Compound  Symmetry  Method  Remark  Result
CaZn3In  Cmme  r2SCAN  -  plasma frequency 6.00 eV; rms Fermi velocity 8.70 ×10⁵ m/s; resistivity times mean free path 12.5 ×10⁻¹⁶ Ω m²; lowest plasma frequency 5.90 eV; highest plasma frequency 6.11 eV; resistivity times mean free path along best axis 12.0 ×10⁻¹⁶ Ω m²
zinc indium arsenide (Zn₂InAs₂)  P-3m1  r2SCAN  -  mean interband ε2 from 800 to 2500 nm 7.9
radium lutetium fluoride (RaLu₂F₈)  C2/m  r2SCAN  -  bulk modulus 96 GPa
Cs₂TeI₄Cl₂  I4/mmm  HSE06  -  calculated least direct gap 2.40 eV; calculated band gap with spin-orbit coupling 1.80 eV; calculated least direct gap with spin-orbit coupling 2.13 eV
calcium molybdenum nitride (CaMoN₂)  P6₃/mmc  r2SCAN  -  bulk modulus 235 GPa
Sn₄Se₃S₂  C2/m  r²SCAN+rVV10  -  elastic constant (C46) -4.7 GPa
CsWH₂F₈  P-1  r²SCAN+U shifted to the HSE06 gap  -  refractive index at long wavelengths 1.47; electronic permittivity 2.17; refractive index at 589 nm 1.49; birefringence at long wavelengths 0.042; birefringence at 589 nm 0.044; onset of direct absorption at 1 per μm 6.15 eV
NH₄NiWSe₄  P1  r²SCAN+rVV10 shifted to the HSE06 gap  -  refractive index at 589 nm (at 48° from c) 2.15; refractive index at 589 nm (at 43° from b) 2.39; refractive index at 589 nm (at 9° from a) 3.13
lanthanum copper phosphide (LaCu₆P₂)  P4/mmm  r2SCAN  -  plasma frequency 5.09 eV; rms Fermi velocity 6.18 ×10⁵ m/s; resistivity times mean free path 12.9 ×10⁻¹⁶ Ω m²; lowest plasma frequency 4.60 eV; highest plasma frequency 5.94 eV; resistivity times mean free path along best axis 10.3 ×10⁻¹⁶ Ω m²
In₃AsO₇  C222₁  HSE06  -  calculated least direct gap 2.79 eV; calculated band gap with spin-orbit coupling 2.54 eV
Ta-Fe-Pt compound Ta₂FePt  P4/mmm  r²SCAN with spin–orbit coupling  -  orbital moments (spins along c, Fe) 0.052 μB; orbital moments (spins along c, Pt) 0.004 μB; orbital moments (spins along a, Fe) 0.050 μB; orbital moments (spins along a, Pt) 0.022 μB
Y-Pd-Al compound YPd₂Al₅  Immm  r2SCAN  -  states at the Fermi level per eV per atom of its element (Y 4d) 0.44; states at the Fermi level per eV per atom of its element (Pd 4d) 0.12; states at the Fermi level per eV per atom of its element (Al 3p) 0.21
Nb6Ni16Ge7  Fm-3m  r2SCAN  -  states at the Fermi level per eV per atom of its element (Nb 4d) 1.01; states at the Fermi level per eV per atom of its element (Ni 3d) 0.64; states at the Fermi level per eV per atom of its element (Ge 4s) 0.019; states at the Fermi level per eV per atom of its element (Ge 4p) 0.18
potassium copper osmium chloride (KCuOsCl₆)  C2  r²SCAN+rVV10  -  net magnetic moment 0.22 μB/atom
Y-Rh-Au compound Y₄Rh₃Au  P4/mmm  r2SCAN  -  elastic constant (C11) 154 GPa; elastic constant (C12) 94.2 GPa; elastic constant (C13) 80.2 GPa; elastic constant (C33) 168 GPa; elastic constant (C44) 35.1 GPa; elastic constant (C66) 33.4 GPa
rhodium titanium telluride (RhTiTe₄)  C2/m  r²SCAN+rVV10  -  formation energy -0.58 eV/atom
Bi₆TeO₁₂  R-3  r2SCAN  -  volume 15.7 Å³/atom
CsPaPo₃  Pm-3m  r²SCAN+rVV10 shifted to the HSE06 gap  -  refractive index at long wavelengths 4.07; electronic permittivity 16.6; refractive index at 589 nm 3.03; onset of direct absorption at 1 per μm 0.67 eV; calculated onset above band gap 0.05 eV; onset of direct absorption at 10 per μm 0.69 eV
ordered BaAg₂Sb₀.₅As₁.₅  P-4m2  HSE06  -  calculated band gap with spin-orbit coupling 0.00 eV
Y-Cu-Sn compound Y₂CuSn  Amm2  r2SCAN  metallic, and in good metals electrons carry most of the heat  bulk over shear modulus 1.68; longitudinal sound speed 4.60 km/s; transverse sound speed 2.65 km/s; mean sound speed 2.94 km/s; Debye temperature 299 K; minimum lattice thermal conductivity 0.64 W/(m K)
Sr2ScPd4Sn3  P-4m2  r2SCAN  -  field gradient Vzz (Sr) 1.94 ×10²¹ V/m²; field gradient's asymmetry (Sr) 0.36; quadrupole coupling size (Sr) 14.3 MHz; highest NQR line (Sr) 2.35 MHz; field gradient Vzz (Sc) 3.39 ×10²¹ V/m²; field gradient's asymmetry (Sc) 0.00
sodium manganese osmium oxide (Na₂MnOsO₆)  I4/m  r²SCAN+U  -  formation energy -1.65 eV/atom
Y-Ni-Bi compound Y₁₂Ni₆Bi  Im-3  r2SCAN  -  mean spins with what they induce (Ni) 0.22 μB
WPd6Ag  P4/mmm  r2SCAN  -  resistivity times mean free path along worst axis 85.8 ×10⁻¹⁶ Ω m²